Computed values

Formula & Space group & System & Functional & Remark & Result \\
\hline
wurtzite beryllium monoxide & - & As_i migration, path: the lowest for long-range travel, charge -1 & r2SCAN & a rival form or path lies close; not checked against measurements & migration volume (positive if pressure raises the barrier) 1.1 Å3; strain derivative of the migration barrier for biaxial strain in the (001) plane (tensile positive) -20 meV/%; minimum strain derivative of the migration barrier over orientations, uniaxial stress along [100] (tensile strain positive) -48 meV/%; max. dE_m/dε over orientations (uniaxial stress ∥ [100], tensile ε > 0) 25 meV/% \\
reaction Al(N(CH3)2)2(Me-amd)* → Al(N(CH3)2)2* + Me-amd* on Al-terminated θ-CuAl2(001) & - & Me-amd: N,N'-dimethylacetamidinate & rev-vdW-DF2 & - & Al–N distance in the transition state, breaking bond 2.91 Å; magnitude of the imaginary frequency at the transition state in the rigid-slab approximation 68 cm⁻¹; net QTAIM charge on the adsorbate in the transition state -1.61 e; ZPVE correction to the forward barrier height 0.01 eV \\
amorphous phase of In-Ga-Zn-O with 4:2:3 cation stoichiometry & - & O atom (bonded to 3 In and 1 Ga; 2.38 Å from the defect) at interstitial H (charge -1; as H on metal; nearest metals In at 1.7 Å, In at 2.4 Å, In at 3.1 Å, Zn at 3.3 Å and Zn at 3.6 Å) & r2SCAN & such values missed their lab check; a learned potential made the glass; usually not the lowest form at this charge & ¹⁷O C_Q -3.14 MHz; η (EFG) 0.77 \\
self-trapped holes (a peroxide at charge +2) in amorphous In-Ga-Zn oxide (In:Ga:Zn = 4:1:1) & - & on atoms within a few Å of an O site at the top of the valence band, originally bonded to Ga at 1.83 Å, Zn at 1.94 Å, Zn at 2.10 Å, In at 2.17 Å & r2SCAN & a learned potential made the glass; not checked against measurements, and a related check on crystals missed; a single hole may be bound too weakly; one site in one model; includes a lasting rearrangement of the glass; a lower form of another sort isn't counted & E_c − ε(+2/+1) 0.86 eV; ε(+2/+1) − E_v 0.30 eV \\
TiSi & Pnma & randomly placed Si atoms on Ti sites, 12.0 per 100 lattice sites, or 24% of the Ti sites, atoms at rest, averaged over directions & PBEsol + Kubo-Greenwood & not checked against measurements; may be somewhat high, as the method gives the perfect crystal a resistivity too; the host has few or slow carriers, so it may be off severalfold; the lattice partly rebuilt itself on relaxing & ρ_res 168 μΩ cm; residual resistivity per unit defect concentration 14 μΩ cm per % of sites \\
zb-ZnO:Mg with Mg on 75% of cation sites & - & 0 GPa, Mg36Zn12O48 quasirandom supercell, single configuration & r²SCAN+rVV10 & - & effective coordination number around Mg 4.0; average bond length of Mg 1.967 Å; effective coordination number around Zn 4.0; average bond length of Zn 1.978 Å; effective coordination number around O 4.0; average bond length of O 1.969 Å \\
initially bare amorphous InGaZnO4 surface after substitution of 2 F for each of 1.7 O atoms per nm² & - & periodic surface cell, 1.16 nm² in area & r²SCAN+rVV10 & from a provisional projection; one patch of a glass that a learned potential made & mean ICOHP per F–Ga bond, added F with 1 Ga neighbours -7.25 eV; mean F-Ga bond order (ICOBI) for added F bonded to 1 Ga 0.70 \\
amorphous phase of In-Ga-Zn-O with 10:1:1 cation stoichiometry & - & In atom (bonded to 5 O and 1 H; to 6 O without the defect; 2.06 Å from the defect) at an O vacancy holding one H (charge +1; as H on metal; the missing O was bonded to 3 In; nearest metals In at 1.8 Å, In at 2.2 Å, In at 2.3 Å, In at 3.2 Å and In at 3.6 Å) & r2SCAN & not checked against measurements; a learned potential made the glass; without the cell's charged background, about 0.2 eV higher per unit of positive charge; with the core hole its sign may differ & In 1s XPS binding energy shift (initial-state approximation) referenced to the mean of all In sites in the defect-free film 0.51 eV; In 1s binding energy shift in the initial-state approximation, relative to the same atom without the defect 0.57 eV \\